compound, system, functional, remark, energy of segregation from the same kind of site in bulk CuAl₂ to the most stable site (negative if bound) [eV]
Ni substituting for Al at the (101)[010] symmetric tilt grain boundary in θ-CuAl₂, 1.08 solute atoms per nm², RPBE, not checked against measurements; a lower structure of the clean boundary exists, -0.83